Computed values

XeF2 on an isolated h-BN monolayer (no support) (not dissociated, surface concentration 0.74E14 cm-2) was studied in r²SCAN+rVV10 (remark: at best metastable, as a reacted form is lower in r2SCAN+rVV10), where its shortest nonbonded distance from adsorbate Xe to surface B equals 3.52 Å and its largest change in Xe-F bond length on adsorption equals 0.005 Å.